When tetragonal La2NiTiO6 (P4/mmm) is calculated with DFT-PBEsol, the net magnetization is 0.01 μB/atom. When rhombohedral Li4Mg2PbSn (R-3m) (+1.5% strain applied along the [0001] axis) is calculated with DFT-PBE, the a-axis length is 4.768 Å, the lattice constant c is 23.74 Å, the calculated density is 4.288 g cm⁻³, the nearest-neighbor distance averaged over all atoms is 2.919 Å, the distance from lithium to the closest atom in its first coordination shell is 2.912 Å and the first-shell Li bond distance (max.) is 3.006 Å. When MgZn4S5 (R3m) (at 8 GPa) is calculated with DFT (LDA), the average volume per atom is 17.7 Å³ per atom. We ran DFT-PBEsol on tetragonal LaTaO4 (P-4m2) (under 4.5 GPa pressure) and found that its hole effective mass mh* harmonically averaged over directions is 2.549 mₑ.